Calculated properties

| crystal | symmetry | case | theory | remark | result |
|---|---|---|---|---|---|
| the aqueous cleavage of the Si-H bond of SiH2(GeH3)-H (a cluster model of SiGe) by F⁻ with NH4⁺ | - | 3 further explicit waters, etchant at 1 mol/L, its parts already together, associative path | r2SCAN-D4/SMD//B3LYP-D4 | this method missed its lab check; the change with temperature is unreliable | log10(k_Eyring/s⁻¹) per bond at 80 °C with 1 mol/L pre-associated etchant -0.8 |
| clean (0001) facet of α-Al2O3 | - | reaction AlCl3(N2H4)* + 3 H* (on O) → Al vacancy holding 3 H + AlCl3(N2H4)(g) at a top Al atom (originally bonded to 3 O), 1.37 nm^2 surface supercell | HSE06-D3(BJ)//r2SCAN+rVV10 | not checked against measurements; a state may be metastable | energy change on desorption of the etch product 3.02 eV |
| alpha-quartz GeO2 | P3121, trigonal | Si atom occupying a Ge lattice site, charge 0, C2 symmetry, local vibrational mode: the 10th highest of 10, in a phonon gap | r2SCAN | - | mode kinetic energy fraction on O at 1.62 Å from the defect Si atom (higher value of 2 such neighbors) 0.17; mode kinetic energy fraction on O at 1.63 Å from the defect Si atom (higher value of 2 such neighbors) 0.15; fraction of the mode's kinetic energy localized on the defect's Si atom 0.14; fraction of the mode's kinetic energy on an O atom 1.62 Å from the defect's Si (smaller fraction of 2 such atoms) 0.14; fraction of the mode's kinetic energy on an O atom 1.63 Å from the defect's Si (smaller fraction of 2 such atoms) 0.14; modal KE fraction (nearby Ge, maximum of 4 values) 0.04 |
| amorphous W64B20N16 with one added Si atom | - | geometry-optimized from the largest cavities, site average | r2SCAN | a learned potential made the glass | QTAIM charge of Si at the saddle point of the hop with the smallest migration barrier 0.79 e; Bader volume of Si at the saddle point of the lowest-barrier hop 11.5 Å^3; magnetic moment of Si at the saddle point of the jump with the lowest migration barrier 0 Bohr magnetons; shortest interatomic distance to Si at the saddle point of the minimum-barrier jump 1.88 angstrom |
| In-Zn-O in the amorphous phase (In:Zn at. ratio 1:2) | - | O atom (of a hydroxyl; neighbours In at 2.15 Å (which has 6 O), In at 2.16 Å (5 O); H at 1.005 Å; 1.01 Å from the defect) at interstitial H (charge +1; as a hydroxyl; nearest metals Zn at 2.2 Å, In at 2.5 Å, In at 2.7 Å, Zn at 2.8 Å and Zn at 2.9 Å), smeared by 1 eV, energy axis anchored to the peak position measured for ZnO | LAK with a full core hole on r2SCAN geometries | not checked against measurements; a learned potential made the glass | O K-edge absorption cross section at the 1st of 2 peaks 0.74 Mb; O K-edge absorption cross section at the 2nd of 2 peaks 1.40 Mb |
| polar orthorhombic HfO2 | Pca21, orthorhombic | defect pair of a F atom occupying an O lattice site and H in an interstitial position, charge -1, spin 1/2, on the O site with 3 Hf at a mean 2.10 Å, about C1 symmetry, nucleus: O with 3 Hf at 2.07 to 2.15 Å, 2.07 Å from the atom with the most spin | HSE06 | this charge is never the stable one; the electron may be partly the host's own | ¹⁷O hyperfine coupling (A_xx + A_yy + A_zz)/3 -10.9 MHz; anisotropic ¹⁷O hyperfine coupling constant b (A∥ = a + 2b) -5.35 MHz; ¹⁷O quadrupole coupling constant 1.93 MHz; asymmetry parameter η 0.45; integrated spin magnetization in the atom's Voronoi volume 0.068 electrons; l = 0 projected spin population in the atom's PAW sphere 0.001 electrons |
| B diffusion along the coincidence interface of Mo(001) with TiN(001) | - | periodic interface cell with 8:9 surface cells, 45° between the lattices, TiN strain -0.7% × -0.7% | RPBE | the same calculation in r2SCAN missed its lab check; an idealized interface | activation enthalpy of diffusion in the [010] direction, including any defect formation enthalpy 1.51 eV; activation enthalpy of diffusion in the [-100] direction, including any defect formation enthalpy 1.51 eV; activation energy difference relative to bulk diffusion, along the easiest direction 0.31 eV; activation energy of the triple product sδD_gb minus that of bulk diffusion (easiest direction) -2.32 eV |
| monoclinic P21/c phase of Hf0.5Zr0.5O2 with 3.12 cat.% Ca, a compensating O-vacancy site fraction of 1.56% and an uncompensated one of 1.56% | - | 0 GPa, Zr16Hf15CaO62 quasirandom supercell, single configuration | r2SCAN+rVV10 | not checked against measurements | average clamped static dielectric constant 18.4; average high-frequency dielectric constant ε_∞ 4.87; smallest principal value of ε_r^S (static) 15.3; intermediate principal value of the clamped static dielectric tensor 19.3; highest principal component of the static clamped-strain permittivity 20.7 |